We ran r2SCAN meta-GGA on stannite-type copper cadmium tin selenide and found that its calculated density is 5.71 g cm⁻³, its E_hull (compound itself excluded from the hull) is 7 meV/atom, its atomisation energy per atom is 3.23 eV atom⁻¹ and its DOS(EF) is 0.00 per eV per atom. Experimentally, it has a density of 5.778 g/cm³ (stannite, 300 K, X-ray).

When SrYO₂ (strontium yttrium oxide) [Pca2₁, orthorhombic] is calculated with r2SCAN+rVV10, the calculated density is 4.16 g cm⁻³, the E_hull (compound itself excluded from the hull) is 96 meV/atom, the atomisation energy per atom is 6.13 eV atom⁻¹ and the DOS(EF) is 0.14 per eV per atom.